Compound  Space group  Case  Method  Remark  Result
rhombohedral CuPt₄(10-11) surface  R-3m  9.4 Å thick film  BEEF-vdW  -  density of states within about 0.2 eV of the Fermi level 1.396 states/eV per atom
rhombohedral La₂LuO₆Y  R3  neutral yttrium antisite on the lanthanum site (site 1 of 2), 30-site supercell, all Δμ = 0 relative to the elemental phases  PBEsol  -  formation energy -0.41 eV
monoclinic KO₆ScTi₂(001) surface  C2/c  8.8 Å thick film  EV93  -  electron affinity 2.03 eV
rhombohedral Al₄NiPt₂(10-10) surface  R-3m  4.8 Å thick film  r2SCAN  -  surface energy 1.73 J/m²
cubic IrNbTiV(110) surface  F-43m  6.5 Å thick film  HSE06  -  density of states within about 0.2 eV of the Fermi level 0.614 states/eV per atom
trigonal Bi₂NTi₆  P-3m1  neutral bismuth interstitial, 27-site supercell, all Δμ = 0 relative to the elemental phases  HSE06  doubtful: it includes the strain energy of another functional's geometry  formation energy 4.44 eV
BaIn3Bi  -  (100) film, about 7 Å thick, with Ga for the outermost In  PBEsol  -  density of states within about 0.2 eV of the Fermi level 0.502 states/eV per atom
rhombohedral In₃Te  R-3m  -  TM  doubtful: it includes the strain energy of another functional's geometry  formation energy -0.06 eV per atom